Computed values

The reaction O-AlMe(OiPr)* + N2O → O-Al(OMe)(OiPr)* + N2 (oxidant's insertion; following O-H* + AlMe2(OiPr) → O-AlMe(OiPr)* + CH4; the grafted Al is bonded to one O and one OH of the surface) on α-cristobalite SiO2(101) with 4.9 single silanols per nm² (1.63 nm² cell) was studied in HSE06-D3(BJ)//r²SCAN+rVV10 (remark: not checked against measurements), where its adsorption energy before reaction (negative if bound) equals -0.28 eV, its reaction energy (from the separated reactants to the separated products) equals -3.19 eV, its reaction energy (from the separated reactants to the adsorbed products, before desorption) equals -3.34 eV and its desorption energy of the gaseous product equals 0.15 eV.
Within RPBE//r²SCAN+rVV10, the reaction Zr(NEtMe)4 → Zr(NEtMe)3* + NEtMe* (dissociative adsorption) on bare Si(100), with buckled dimers (p(2×2)) (1.18 nm² cell) (remark: not checked against measurements) is found to have an adsorption energy before reaction (negative if bound) of -1.04 eV, a reaction energy (from the separated reactants to the product) of -0.46 eV and a reaction energy (from the separated reactants to the product, at the best site found) of -1.86 eV.